ligand-exchange pathway from NbCl5 + Ga(CH3)3 to Nb(CH3)Cl4 + Ga(CH3)2Cl in the gas phase by ωB97X-D3(BJ) => d(Nb-Cl) for the reacting bond of reactant 1 2.30 Å, MBO(Nb–Cl) for the reacting bond in the first reactant 1.13, Hirshfeld partial charge on the Nb atom of the first reactant 0.74 e, Ga–C interatomic distance for the bond undergoing reaction in the second reactant 1.97 Å, Ga–C Mayer bond order in the second reactant (reacting bond) 1.03, q(Ga) (Hirshfeld, second reactant) 0.52 e